DFT results

Within ωB97M-V/SMD//B3LYP-D4, the second transition state for Ti–O bond cleavage in Ti(OH)₃-OTi(OH)₃ (TiO₂ cluster model) by H₃PO₄ in aqueous solution (4 further explicit waters, etchant at 1 mol/L, a path on which the metal first binds the new group; at this point: Ti-O breaks) is found to have a Ti-O WBO (bond to leaving group) of 0.18, an IAO charge on the central Ti atom of 1.49 e and a q_IAO(leaving O) of -0.66 e.